First-principles data

| Compound | Space group | System | Functional | Remark | E_form [eV/atom] | experiment |
|---|---|---|---|---|---|---|
| ScGe2InTe5 | P3m1 | - | rev-vdW-DF2 | - | -0.43 | - |
| B2NP | Imm2 | - | DFT (r2SCAN) | doubtful: it includes the strain energy of another functional's geometry | -0.08 | - |
| RbNaH2O2 | #6 | - | SevenNet-l3i5+D3(BJ) (machine-learned potential) | - | -1.32 | - |
| Sn2C3Si3 | #8 | - | DFT-PBEsol | - | 0.48 | - |
| rutile VO2 | #136 | FM | PW91 | - | -2.36 | VO2 (tetragonal, P42/mnm): formation enthalpy -713 kJ/mol |
| GaBAsSb | #156 | - | rSCAN | doubtful: it includes the strain energy of another functional's geometry | 0.24 | - |
| rock-salt HgSe | #225 | - | DFT-PBE | doubtful: it includes the strain energy of another functional's geometry | -0.04 | HgSe (F-43m): formation enthalpy -10.35 kcal/mol, or -0.2244 eV/atom (298 K) |
| SnGe4Si | #5 | - | r²SCAN+rVV10 | doubtful: it includes the strain energy of another functional's geometry | 0.19 | - |